r2SCAN ΔSCF on r2SCAN+rVV10 geometries gives a C atom (in C6H6N; bonded to N and 2 C) of the adsorbed product of the step OH* + aniline → NHPh* + H2O on OH-terminated m-HfO2(-111) (terminal OH: 2.3 nm⁻², bridging OH: 2.3 nm⁻²) (adsorbate coverage of 0.76 per nm²) (remark: its lab check passed, but had no case like this; the product may have lower forms) a C 1s core-electron binding energy (CEBE) from the adsorbate-free substrate's vacuum level on a scale anchored to one measured line of 290.44 eV.
PBEsol ΔSCF on r2SCAN+rVV10 geometries predicts that a C atom (bonded to 2 N, and to Si of the surface) of intact adsorbed 1,3-dimethylimidazol-2-ylidene on CH3-functionalized a-SiO2 with 4.1 Si-CH3 sites per nm² (adsorbate coverage of 0.69 per nm²) (remark: its lab check passed, but had no case like this; one small patch, and a learned potential made the glass) has a C 1s core-electron binding energy (CEBE) from the adsorbate-free substrate's vacuum level on a scale anchored to one measured line of 291.45 eV.
RPBE ΔSCF on r2SCAN+rVV10 geometries gives a C atom (in C6H14NSi; bonded to 3 H and C; one of 4 alike) of reacted SiH3(NiPr2) (split into C6H14NSi (on Ir) and 3 × H (on Ir)) on bare Ir(111) surface (adsorbate coverage of 0.98 per nm²) (remark: its lab check passed, but had no case like this; other products may be lower; the hole is probably overscreened in this small cell; a charge-transfer final state, so the main line may lie higher) a C 1s core-level binding energy relative to EF (calibrated against one experimental peak) of 284.73 eV.
PBEsol ΔSCF on r2SCAN+rVV10 geometries gives a C atom (in C3H9AlNO; bonded to 3 H and C; one of 2 alike) of the adsorbed product of the step N-AlMe(OiPr)* + NH3 → N-Al(NH2)(OiPr)* + CH4 (earlier: AlMe2(OiPr) monomer binds at N-H and loses Me as CH4) on Si3N4(0001) (β phase, NH2: 6.0 nm⁻², NH: 6.0 nm⁻²) (adsorbate coverage of 0.67 per nm²) (remark: its lab check passed, but had no case like this; the product may have lower forms) a C 1s core-electron binding energy (CEBE) from the adsorbate-free substrate's vacuum level on a scale anchored to one measured line of 288.77 eV.
RPBE ΔSCF on r2SCAN+rVV10 geometries gives a C atom (in C2H5; bonded to 2 H and C, and to 2 Ru of the surface) of the adsorbed product of the step ZnEt2 → ZnEt* + Et* on Ru(0001), with a quarter layer of O in hcp hollows (2×2) (coverage 0.99 per nm²) (remark: its lab check passed, but had no case like this; the product may have lower forms) a C 1s core-level binding energy relative to EF (calibrated against one experimental peak) of 283.86 eV.
r2SCAN ΔSCF on r2SCAN+rVV10 geometries predicts that a C atom (in C8H10O2Ru; bonded to 3 H and C; 3.3 Å above the adsorbate-free surface's top heavy atom) of the adsorbed product of the step Ru(dmbd)(CO)3 → Ru(dmbd)(CO)2* + CO* (dmbd = 2,3-dimethylbutadiene) on pristine TiN(100) (adsorbate coverage of 0.86 per nm²) (remark: its lab check passed, but had no case like this; the product may have lower forms) has a C 1s core-level binding energy relative to EF (calibrated against one experimental peak) of 285.41 eV.
r2SCAN ΔSCF on r2SCAN+rVV10 geometries gives a C atom (bonded to 2 H, C and Ga) of intact adsorbed GaEt3 on bare RuAl(110) (coverage 1.00 per nm²) (remark: its lab check passed, but had no case like this; partly dissociated, with a bond stretched by over 18%; at best metastable, as a reacted form is lower) a C 1s core-level binding energy relative to EF (calibrated against one experimental peak) of 283.69 eV.
PBEsol ΔSCF on r2SCAN+rVV10 geometries gives a C atom (in C2H5Ga; bonded to 3 H and C) of reacted GaEt3 (split into C2H5Ga (on Rh) and 2 × C2H5 (on Rh)) on bare Rh(111) (coverage 1.01 per nm²) (remark: its lab check passed, but had no case like this; other products may be lower; the hole is probably overscreened in this small cell; a charge-transfer final state, so the main line may lie higher) a C 1s core-level binding energy relative to EF (calibrated against one experimental peak) of 284.77 eV.
r2SCAN ΔSCF on r2SCAN+rVV10 geometries gives a C atom (in CH3S; bonded to 3 H and S) of reacted MeSH (split into CH3S (on W) and H (on W)) on bare W(110) surface (adsorbate coverage of 0.88 per nm²) (remark: its lab check passed, but had no case like this; other products may be lower) a C 1s core-level binding energy relative to EF (calibrated against one experimental peak) of 284.84 eV.
RPBE ΔSCF on r2SCAN+rVV10 geometries gives a C atom (in C6H7; bonded to 3 H and C) of reacted Pt(MeCp)Me3 (split into C3H9Pt (on Si and Ti) and C6H7 (on Ti)) on clean C54-TiSi2(001) (adsorbate coverage of 0.64 per nm²) (remark: its lab check passed, but had no case like this; the thin slab distorts; the surface is metastable, as it has a lower form; other products may be lower) a C 1s core-level binding energy relative to EF (calibrated against one experimental peak) of 285.24 eV.
r2SCAN ΔSCF on r2SCAN+rVV10 geometries predicts that a C atom (in C6H15O3Si; bonded to 2 H, O and C; C-O 1.44 Å, C-C 1.52 Å) of the adsorbed product of the step O-H* + Si(OEt)4 → O-Si(OEt)3* + EtOH on a-InGaZnO4 (6.9 OH/nm²) (adsorbate coverage of 0.86 per nm²) (remark: its lab check passed, but had no case like this; one small patch, and a learned potential made the glass; the surface is metastable, as it has a lower form; the product may have lower forms) has a C 1s core-electron binding energy (CEBE) from the adsorbate-free substrate's vacuum level on a scale anchored to one measured line of 291.08 eV.
PBEsol ΔSCF on r2SCAN+rVV10 geometries gives a C atom (in C8H13Pt; bonded to H and 2 C, and to 2 Mo of the surface) of the adsorbed product of the step Pt(MeCp)Me3 → Pt(MeCp)Me2* + Me* on bare Mo(110) (coverage 0.89 per nm²) (remark: its lab check passed, but had no case like this; the product may have lower forms) a C 1s core-level binding energy relative to EF (calibrated against one experimental peak) of 284.31 eV.
RPBE ΔSCF on r2SCAN+rVV10 geometries predicts that a C atom (bonded to 3 H and C; one of 3 alike) of gaseous tris(methylcyclopentadienyl)yttrium (Y(MeCp)3) (isolated molecule) (remark: its lab check passed, but lacked some of these elements) has a C 1s XPS binding energy on the vacuum scale with single-line experimental calibration of 290.49 eV and a C 1s binding energy shift relative to C bonded to 4 H in gas-phase CH4 of -0.36 eV.
HSE06 ΔSCF on r2SCAN+rVV10 geometries predicts that a C atom (bonded to 3 H and C; C-C 1.53 Å; one of 2 alike) of gaseous N,N'-diisopropyl-N'',N''-dimethylguanidine (Hguan) (molecule in isolation) has a C 1s XPS binding energy on the vacuum scale with single-line experimental calibration of 290.37 eV and a C 1s binding energy shift relative to C bonded to 4 H in gas-phase CH4 of -0.47 eV.
r2SCAN ΔSCF on r2SCAN+rVV10 geometries predicts that a C atom (bonded to 3 C) of intact adsorbed Pt(MeCp)Me3 on bare NiSi (010) substrate (Pnma axes, b < a, c) (adsorbate coverage of 0.89 per nm²) (remark: its lab check passed, but had no case like this; the thin slab distorts; the surface is metastable, as it has a lower form; partly dissociated, with a bond stretched by over 18%; at best metastable, as a reacted form is lower) has a C 1s core-level binding energy relative to EF (calibrated against one experimental peak) of 284.44 eV.
PBEsol ΔSCF on r2SCAN+rVV10 geometries gives a C atom (in C2H6Al; bonded to 3 H and Al; one of 2 alike) of reacted AlMe3 (split into C2H6AlCl (with Cl from the slab, with no bond to the surface) and CH3 (on Si)) on chlorine-passivated Si(111) surface with one Cl per outermost Si atom (adsorbate coverage of 0.87 per nm²) (remark: its lab check passed, but had no case like this; other products may be lower) a C 1s core-electron binding energy (CEBE) from the adsorbate-free substrate's vacuum level on a scale anchored to one measured line of 288.74 eV.
PBEsol ΔSCF on r2SCAN+rVV10 geometries predicts that a C atom (bonded to 3 H and C) of intact adsorbed EtOH on a-Al2O3 (7.2 OH/nm²) (adsorbate coverage of 0.90 per nm²) (remark: one small patch, and a learned potential made the glass; the surface is metastable, as it has a lower form) has a C 1s core-electron binding energy (CEBE) from the adsorbate-free substrate's vacuum level on a scale anchored to one measured line of 290.60 eV.